DFT results

rhombohedral perovskite lanthanum aluminate, nitrogen–vacancy defect pair (N_O–V_Al), charge +2, C1 symmetry, local vibrational mode: the 3rd highest of 3 found about its light atoms; r2SCAN; share of the mode's kinetic energy (on an O 1.27 Å from the defect's N) 0.41; share of the mode's kinetic energy (on an O 1.26 Å from the defect's N) 0.40; share of the mode's kinetic energy (on the defect's N) 0.17
C (space group Fd-3m), Mg on C's site next to interstitial C, charge -1, C1 but nearly Cs symmetry, local vibrational mode: the highest of 2 found about its light atoms, mostly of atoms other than the defect's C; r2SCAN; share of the mode's kinetic energy (on a nearby C, the higher in share of 2 such) 0.58; share of the mode's kinetic energy (on a C 1.50 Å from the defect's C) 0.29; share of the mode's kinetic energy (on a nearby C, the lower in share of 2 such) 0.10